ordered CsLi2As0.5Sb0.5 (space group Pmm2, #25), lead substitutional on lithium (next to 1 As, 3 Li and 2 Sb), 1-in-16 replacement
functional: RS-DDH
computed maximum gap around the Fermi energy: 0.869 eV
maximum local spin moment: 0.028 μB

Cd2HgS2Se (space group I-4m2, #119), neutral selenium antisite on the sulfur site, cell size N_atoms = 30
functional: HSE
computed maximum gap around the Fermi energy: 1.258 eV
computed electronic gap between occupied and empty levels: 1.258 eV

SrBi2SnO6 (space group R3, #146)
functional: DD-r2SCANH
computed maximum gap around the Fermi energy: 4.622 eV
computed electronic gap between occupied and empty levels: 4.622 eV

ordered HfSe1.4Te0.6 (space group Cm, #8)
functional: HSE06+D3(BJ)
computed maximum gap around the Fermi energy: 0.341 eV
computed electronic gap between occupied and empty levels: 0.341 eV

NaCl-type cadmium sulfide
functional: evGW0@PBEsol
remark: doubtful
computed maximum gap around the Fermi energy: 0.752 eV
computed electronic gap between occupied and empty levels: 0.752 eV
measured: CdS (phase not stated): band gap = 2.42 eV (direct, bulk)

CdZn2S3 (space group Imm2, #44)
functional: HSE
computed maximum gap around the Fermi energy: 2.729 eV
computed electronic gap between occupied and empty levels: 2.729 eV

ordered Cd0.4Zn0.6S0.6Se0.4 (space group R3m, #160)
functional: HSE
computed maximum gap around the Fermi energy: 1.748 eV
computed electronic gap between occupied and empty levels: 1.748 eV

RbKAuSb (space group Ama2)
functional: PBE0
computed maximum gap around the Fermi energy: 2.325 eV
computed electronic gap between occupied and empty levels: 2.325 eV

ordered In0.8Al0.2As0.2Sb0.8 (space group P1, #1)
functional: TPSSh
computed maximum gap around the Fermi energy: 0.427 eV
computed electronic gap between occupied and empty levels: 0.427 eV

InGa3Se4, neutral Ga vacancy (site 1 of 3) in a sheet, 32-atom cell
functional: HISS
computed maximum gap around the Fermi energy: 1.816 eV
maximum local spin moment: 0.097 μB

SrCaGe (space group P4/nmm, #129), indium substitutional on calcium, 1-in-8 replacement
functional: mTASK
remark: doubtful
computed maximum gap around the Fermi energy: 0.486 eV

potassium pentavanadate (space group P31m, #157), sulfur substitutional on oxygen (site 1 of 4), 1-in-28 replacement
functional: r²SCAN
computed maximum gap around the Fermi energy: 1.903 eV
computed electronic gap between occupied and empty levels: 1.903 eV